{"formula": "amorphous InGaZnO_x (In/Ga/Zn molar ratio 1/1/2)", "case": "In atom (bonded to 5 O and 1 H; to 5 O without the defect; 2.06 Å from the defect) at an O vacancy holding one H (charge -1; as H on metal; the missing O was bonded to 1 In, 1 Ga and 2 Zn; nearest metals Zn at 2.0 Å, Ga at 2.0 Å, In at 2.1 Å, Zn at 2.3 Å and Zn at 3.4 Å)", "xc": "HSE06 on r²SCAN geometries", "remark": "such values missed their lab check, which had only other elements; a learned potential made the glass; it may ionize in a larger cell; metals trap two of the electrons, and in HSE06 such forms are almost never as stable as charge +1", "¹¹⁵In NQCC (C_Q) [MHz]": -223}
{"formula": "InGaZnO4 (amorphous, low density, 5.24 g/cm³)", "case": "In atom (bonded to 5 O; 3.99 Å from the defect) at an O vacancy holding two H (charge +2; as one H on metal and a hydroxyl; the missing O was bonded to 2 In and 2 Zn; nearest metals Zn at 1.9 Å, Zn at 2.0 Å, In at 2.3 Å, In at 2.7 Å and Ga at 3.5 Å)", "xc": "r2SCAN", "remark": "such values missed their lab check, which had only other elements; a learned potential made the glass", "¹¹⁵In NQCC (C_Q) [MHz]": 282, "ηQ": 0.28}
{"formula": "amorphous InGaZnO_x (In/Ga/Zn molar ratio 4/2/3)", "case": "In atom (bonded to 6 O; 3.93 Å from the defect) at an O vacancy (charge +2; the missing O was bonded to 2 In, 1 Ga and 1 Zn; nearest metals Zn at 2.0 Å, In at 2.2 Å, Ga at 2.3 Å, In at 2.6 Å and Zn at 3.1 Å)", "xc": "HSE06 on r²SCAN geometries", "remark": "such values missed their lab check, which had only other elements; a learned potential made the glass", "¹¹⁵In NQCC (C_Q) [MHz]": -191}
{"formula": "amorphous InGaZnO_x (In/Ga/Zn molar ratio 10/1/1)", "case": "In atom (bonded to 5 O at 2.10 to 2.26 Å), melt-quench model no. 3, without defects", "xc": "LAK on r²SCAN geometries", "remark": "such values missed their lab check, which had only other elements; a learned potential made the glass", "¹¹⁵In NQCC (C_Q) [MHz]": -97}
{"formula": "amorphous InGaZnO_x (In/Ga/Zn molar ratio 3/1/2)", "case": "In atom (bonded to 5 O; 2.98 Å from the defect) at interstitial H (charge +1; as a hydroxyl; nearest metals Zn at 2.4 Å, In at 2.5 Å, In at 2.7 Å, Ga at 3.0 Å and In at 3.0 Å)", "xc": "r2SCAN", "remark": "such values missed their lab check, which had only other elements; a learned potential made the glass", "¹¹⁵In NQCC (C_Q) [MHz]": -187, "ηQ": 0.40}
{"formula": "amorphous indium-gallium oxide (3:1 In:Ga)", "case": "In atom (bonded to 5 O; to 6 O without the defect; 3.69 Å from the defect) at an O vacancy (charge 0; the missing O was bonded to 2 In and 1 Ga; nearest metals Ga at 1.6 Å, In at 2.2 Å, In at 2.6 Å, Ga at 3.0 Å and In at 3.6 Å)", "xc": "LAK on r²SCAN geometries", "remark": "such values missed their lab check, which had only other elements; a learned potential made the glass", "¹¹⁵In NQCC (C_Q) [MHz]": 288}
{"formula": "amorphous indium-zinc oxide (1:3 In:Zn)", "case": "In atom (with a share of the trapped electrons; neighbours O at 2.12, 2.24, 2.31, 2.33 and 2.33 Å; nearest metal Zn at 2.84 Å; 2.01 Å from the defect) at an O vacancy (charge 0; the missing O was bonded to 3 In and 1 Zn; nearest metals In at 2.0 Å, In at 2.0 Å, In at 2.7 Å, Zn at 2.7 Å and Zn at 2.9 Å)", "xc": "HSE06 on r²SCAN geometries", "remark": "such values missed their lab check, which had only other elements; a learned potential made the glass; it may ionize in a larger cell", "¹¹⁵In NQCC (C_Q) [MHz]": -180, "ηQ": 0.53}
{"formula": "a-In2O3", "case": "In atom (bonded to 6 O; to 5 O without the defect; 3.86 Å from the defect) at interstitial H (charge -1; as a hydroxyl; nearest metals In at 2.4 Å, In at 2.5 Å, In at 2.6 Å, In at 2.8 Å and In at 3.1 Å)", "xc": "LAK on r²SCAN geometries", "remark": "such values missed their lab check, which had only other elements; a learned potential made the glass; the structure isn't a minimum in HSE06; metals trap two of the electrons, and in HSE06 such forms are almost never as stable as charge +1; includes a lasting rearrangement of the glass; the sign means little, as η is near 1", "¹¹⁵In NQCC (C_Q) [MHz]": 172}
{"formula": "amorphous In-Ga oxide (In:Ga = 1:1)", "case": "In atom (bonded to 5 O at 2.09 to 2.23 Å), defect-free, quenched sample 3", "xc": "HSE06 on r²SCAN geometries", "remark": "such values missed their lab check, which had only other elements; a learned potential made the glass", "¹¹⁵In NQCC (C_Q) [MHz]": 220}
{"formula": "amorphous InGaZnO_x (In/Ga/Zn molar ratio 5/1/3)", "case": "In atom (bonded to 6 O; 3.48 Å from the defect) at an O vacancy holding one H (charge -1; as H on metal; the missing O was bonded to 1 Ga and 2 Zn; nearest metals In at 1.6 Å, In at 1.8 Å, Zn at 1.9 Å, Zn at 3.5 Å and In at 3.6 Å)", "xc": "LAK on r²SCAN geometries", "remark": "such values missed their lab check, which had only other elements; a learned potential made the glass; it may ionize in a larger cell; metals trap two of the electrons, and in HSE06 such forms are almost never as stable as charge +1", "¹¹⁵In NQCC (C_Q) [MHz]": 259}
{"formula": "amorphous In-Ga-Zn oxide (In:Ga:Zn = 2:1:1)", "case": "In atom (bonded to 5 O at 2.04 to 2.33 Å), defect-free, quenched sample 4", "xc": "r2SCAN", "remark": "such values missed their lab check, which had only other elements; a learned potential made the glass", "¹¹⁵In NQCC (C_Q) [MHz]": 200, "ηQ": 0.77}
{"formula": "amorphous In-Ga-Zn oxide (In:Ga:Zn = 4:1:1)", "case": "In atom (bonded to 6 O at 2.15 to 2.26 Å), defect-free, quenched sample 2", "xc": "LAK on r²SCAN geometries", "remark": "such values missed their lab check, which had only other elements; a learned potential made the glass", "¹¹⁵In NQCC (C_Q) [MHz]": 196}
{"formula": "amorphous indium-gallium oxide (1:2 In:Ga)", "case": "In atom (bonded to 6 O; 2.69 Å from the defect) at interstitial H (charge -1; as H on metal; nearest metals Ga at 1.8 Å, In at 1.9 Å, In at 2.7 Å, Ga at 2.9 Å and Ga at 3.4 Å)", "xc": "HSE06 on r²SCAN geometries", "remark": "such values missed their lab check, which had only other elements; a learned potential made the glass; usually not the lowest form at this charge", "¹¹⁵In NQCC (C_Q) [MHz]": 196}
{"formula": "amorphous indium-zinc oxide (1:1 In:Zn)", "case": "In atom (bonded to 6 O; to 5 O without the defect; 2.91 Å from the defect) at interstitial H (charge +1; as a hydroxyl; nearest metals In at 2.5 Å, In at 2.6 Å, In at 2.9 Å, In at 3.2 Å and Zn at 3.2 Å)", "xc": "LAK on r²SCAN geometries", "remark": "such values missed their lab check, which had only other elements; a learned potential made the glass; includes a lasting rearrangement of the glass", "¹¹⁵In NQCC (C_Q) [MHz]": -238}
{"formula": "amorphous indium-zinc oxide (2:1 In:Zn)", "case": "In atom (bonded to 5 O; 3.84 Å from the defect) at an O vacancy holding one H (charge -1; as H on metal; the missing O was bonded to 3 In and 1 Zn; nearest metals In at 1.8 Å, In at 2.0 Å, Zn at 2.1 Å, In at 3.2 Å and In at 3.4 Å)", "xc": "HSE06 on r²SCAN geometries", "remark": "such values missed their lab check, which had only other elements; a learned potential made the glass; it may ionize in a larger cell; metals trap two of the electrons, and in HSE06 such forms are almost never as stable as charge +1; includes a lasting rearrangement of the glass", "¹¹⁵In NQCC (C_Q) [MHz]": 177}
{"formula": "amorphous InGaZnO_x (In/Ga/Zn molar ratio 1/1/4)", "case": "In atom (bonded to 5 O at 2.09 to 2.19 Å), melt-quench model no. 4, without defects", "xc": "LAK on r²SCAN geometries", "remark": "such values missed their lab check, which had only other elements; a learned potential made the glass", "¹¹⁵In NQCC (C_Q) [MHz]": 294}
{"formula": "amorphous InGaZnO_x (In/Ga/Zn molar ratio 2/1/3)", "case": "In atom (bonded to 5 O; to 6 O without the defect; 2.48 Å from the defect) at an O vacancy (charge +2; the missing O was bonded to 2 In, 1 Ga and 1 Zn; nearest metals In at 2.4 Å, In at 2.5 Å, Zn at 2.6 Å, Ga at 2.8 Å and Zn at 2.9 Å)", "xc": "HSE06 on r²SCAN geometries", "remark": "such values missed their lab check, which had only other elements; a learned potential made the glass", "¹¹⁵In NQCC (C_Q) [MHz]": -240}
{"formula": "amorphous InGaZnO_x (In/Ga/Zn molar ratio 1/3/2)", "case": "In atom (bonded to 5 O; 3.99 Å from the defect) at an O vacancy (charge 0; the missing O was bonded to 1 In, 1 Ga and 1 Zn; nearest metals Ga at 1.4 Å, Zn at 1.6 Å, In at 2.4 Å, Ga at 3.1 Å and In at 3.4 Å)", "xc": "LAK on r²SCAN geometries", "remark": "such values missed their lab check, which had only other elements; a learned potential made the glass", "¹¹⁵In NQCC (C_Q) [MHz]": 188}
{"formula": "amorphous InGaZnO_x (In/Ga/Zn molar ratio 3/1/1)", "case": "In atom (bonded to 5 O; to 6 O without the defect; 2.63 Å from the defect) at interstitial H (charge +1; as a hydroxyl; nearest metals Ga at 2.6 Å, In at 2.6 Å, In at 2.6 Å, In at 3.0 Å and Zn at 3.2 Å)", "xc": "LAK on r²SCAN geometries", "remark": "such values missed their lab check, which had only other elements; a learned potential made the glass", "¹¹⁵In NQCC (C_Q) [MHz]": -268}
{"formula": "amorphous In-Ga-Zn oxide (In:Ga:Zn = 2:2:1)", "case": "In atom (bonded to 6 O; 3.20 Å from the defect) at interstitial H (charge -1; as H on metal; nearest metals Zn at 1.9 Å, In at 1.9 Å, In at 2.1 Å, In at 3.2 Å and In at 3.3 Å)", "xc": "HSE06 on r²SCAN geometries", "remark": "such values missed their lab check, which had only other elements; a learned potential made the glass; usually not the lowest form at this charge", "¹¹⁵In NQCC (C_Q) [MHz]": -123}
{"formula": "amorphous In-Ga-Zn oxide (In:Ga:Zn = 5:1:6)", "case": "In atom (bonded to 5 O; to 4 O without the defect; 3.33 Å from the defect) at an O vacancy holding one H (charge -1; as H on metal; the missing O was bonded to 1 In, 1 Ga and 1 Zn; nearest metals Ga at 1.6 Å, In at 2.2 Å, Zn at 2.9 Å, In at 3.3 Å and In at 3.5 Å)", "xc": "HSE06 on r²SCAN geometries", "remark": "such values missed their lab check, which had only other elements; a learned potential made the glass; it may ionize in a larger cell; metals trap two of the electrons, and in HSE06 such forms are almost never as stable as charge +1", "¹¹⁵In NQCC (C_Q) [MHz]": -291}
{"formula": "amorphous indium-zinc oxide (5:1 In:Zn)", "case": "In atom (bonded to 5 O; 2.72 Å from the defect) at interstitial H (charge +1; as a hydroxyl; nearest metals In at 2.5 Å, In at 2.6 Å, In at 2.7 Å, In at 2.9 Å and In at 3.0 Å)", "xc": "r2SCAN", "remark": "such values missed their lab check, which had only other elements; a learned potential made the glass", "¹¹⁵In NQCC (C_Q) [MHz]": 237, "ηQ": 0.72}
{"formula": "amorphous indium-zinc oxide (1:2 In:Zn)", "case": "In atom (bonded to 5 O; 3.93 Å from the defect) at interstitial H (charge -1; as H on metal; nearest metals Zn at 1.6 Å, In at 1.9 Å, Zn at 2.7 Å, Zn at 2.8 Å and Zn at 2.8 Å)", "xc": "LAK on r²SCAN geometries", "remark": "such values missed their lab check, which had only other elements; a learned potential made the glass; the structure isn't a minimum in HSE06; usually not the lowest form at this charge; the sign means little, as η is near 1", "¹¹⁵In NQCC (C_Q) [MHz]": -138}